DFT results

La3TeO3 (R-3) by DFT-r2SCAN → D_calc 5.950 g/cm³, ⟨d_NN⟩ 2.521 Å, lattice constant a 7.112 Å, unit-cell parameter c 22.64 Å, average nearest-neighbor distance at the 6-coordinate Te site 3.298 Å